Simulation summary

## Tl2HgCdInTa3O14 (space group C2/c)
r2SCAN+rVV10 results
elastic shear modulus: 69 GPa
modulus of elasticity in tension: 182 GPa

## hexagonal HfTaB₄ (space group P6/mmm, no. 191)
r2SCAN results
formation energy from the elements: -0.89 eV per atom

## monoclinic aluminum tantalate (space group C2/m, no. 12), (001) surface plane
HSE06, as a correction to r2SCAN results
remark: about 0.4 eV more on a face of like energy
electron affinity χ calculated with HSE06: 2.54 eV
E_vac − E_VBM (HSE06): 8.29 eV

## orthorhombic Sc₃BO₆ (space group Pnma, no. 62)
HSE06 results
calculated direct gap Eg^dir: 6.35 eV
ρ: 3.71 g/cm3
decomposition energy (negative if stable): 28 meV per atom

## cubic PdAl₂ (space group Fm3̄m, no. 225), (211) surface plane
r2SCAN results
γ_surf: 1.17 J/m2

## OsC2O2I2 (space group Pbca)
r2SCAN+rVV10 results
magnetic moment: 0.00 Bohr magnetons per atom

## orthorhombic LaMn₂Ni₃ (space group Cmmm, no. 65)
r2SCAN results
V/N: 15.7 Å3/atom

## LiAlNb2TeSe3Cl3 (space group R3)
optB86b-vdW results
ρ: 4.10 g/cm3
decomposition energy (negative if stable): 56 meV per atom
DOS at the Fermi level: 0.27 per eV per atom